Task: estimate the DFT (PBEsol) result for Sn2ZrPbO6 [P4mm] (under 5 GPa pressure).
Answer: mean electron mass 0.33 electron masses

Q: What does r2SCAN meta-GGA give for NaNbS2 [P-6m2]?
A: The mean electron mass is 0.57 electron masses.